## 3C-gallium phosphide, lithium-for-gallium substitution, charge -1, spin 1/2, about C3v symmetry, nucleus: P with 4 Ga at 2.36 to 2.38 Å, 3.75 Å from the atom with the most spin, mean of 3 alike
r²SCAN on HSE06 geometries results
remark: the isotropic part lacks core polarization
³¹P isotropic hyperfine interaction a_iso: 33.5 MHz
b(³¹P) (A∥ = a + 2b): 19.1 MHz